Computed values

Calculations on Fe substituting for Ti (site 1 of 2) in BaTiO3 [C2221] (1 in 6) with DFT (r2SCAN) (remark: doubtful) yield a substitution energy of 6.37 eV. With PET-OMat-S (machine-learned potential), we obtain for an Ag substitutional on Au (Ag<sub>Au</sub>) in tetragonal LaAuZn<sub>2</sub>Ge [I4mm] (1 in 5) a substitution energy of 0.80 eV. With MACE-MPA-0 (machine-learned potential), we obtain for Zn substituting for Ge in Mo4GaGeC2 [P-6m2] (1 in 4) a substitution energy of -0.04 eV. With DFT (r2SCAN), we obtain for a Nb substitutional on Co (Nb<sub>Co</sub>) in L12 TaCo<sub>3</sub> [Pm-3m] (1 in 24) (remark: doubtful: it includes the strain energy of another functional's geometry) a substitution energy of 1.27 eV. With hybrid DFT (HSE06), we obtain for a Sn substitutional on Al (Sn<sub>Al</sub>) in monoclinic Co<sub>4</sub>PtNiAl<sub>2</sub> [C2/m] (1 in 8) (remark: doubtful: it includes the strain energy of another functional's geometry) a substitution energy of 1.19 eV. Calculations on a Zn substitutional on Pt (Zn<sub>Pt</sub>) in cubic PtSi<sub>2</sub> [Fm-3m] (1 in 16) with PET-OMat-S (machine-learned potential) yield a substitution energy of 2.74 eV. Calculations on Sc substituting for Cd in zinc-blende CdS [F-43m] (1 in 16) with DFT (r2SCAN) (remark: doubtful) yield a substitution energy of -1.70 eV. With DFT (r2SCAN), we obtain for Zn substituting for Ga in Sc2AgGa [P4/mmm] (1 in 8) a substitution energy of 0.52 eV. With r2SCAN+rVV10, we obtain for Ru substituting for Co in CoPd2Al3 [P4/mmm] (1 in 4) a substitution energy of -0.62 eV. Calculations on a Sn substitutional on Ga (Sn<sub>Ga</sub>) (site 5 of 5) in monoclinic Ga<sub>5</sub>AlAsSb<sub>5</sub> [Pm] (1 in 20) with DFT (r2SCAN) (remark: doubtful) yield a substitution energy of 0.77 eV. With r2SCAN+SOC, we obtain for a Ta substitutional on Hf (Ta<sub>Hf</sub>) (6-fold site) in monoclinic Hf<sub>10</sub>VSnSb<sub>4</sub> [C2] (1 in 20) (remark: doubtful: it includes the strain energy of another functional's geometry) a substitution energy of 0.46 eV. With DFT (r2SCAN), we obtain for Ti substituting for Bi (site 2 of 2) in Sr2Bi2O5 [Pnma] (1 in 8) a substitution energy of -3.99 eV.